We ran DFT-LDA on a nanosheet of orthorhombic Br2Pb (space group Cmce) (2 layers) and found that its cleavage energy is 0.15 J m-2.

We ran rev-vdW-DF2 on a nanosheet of orthorhombic BP (space group Fmm2) (5 layers) and found that its cleavage energy is 0.27 J m-2.

When monoclinic Al4Ni3(001) surface (space group C2/m) (4.5 Å film) is calculated with GGA-PBEsol, the surface formation energy is 1.64 J m-2.

When a nanosheet of rhombohedral InSbSeTe2 (space group R3m) (1 layer) is calculated with revPBE+D3(BJ) (remark: doubtful: it includes the strain energy of another functional's geometry), the enthalpy of formation is -0.09 eV per atom.

When orthorhombic ordered Mg0.5Zn0.5O(010) surface (space group Cmmm) (3.9 Å film) is calculated with GGA-PBE, the surface formation energy is 3.11 J m-2.

We ran DFT-LDA on K substituting for Ag in AgAuF4 (space group Fmmm) (1 in 4) and found that its substitution energy is -4.38 eV.

When a sheet of Mg2SnBr6 (space group C2/m) (1 layer) is calculated with PET-MAD-S 1.6+D3(BJ) (machine-learned potential), the enthalpy of formation is -1.53 eV per atom.

We ran GGA-PBEsol on monoclinic ordered Hf0.5Ti0.5VO4 (space group Pm) and found that its average distance from Ti to its 5 nearest neighbors is 1.894 angstrom and its average distance from Hf to its 5 nearest neighbors is 1.999 angstrom.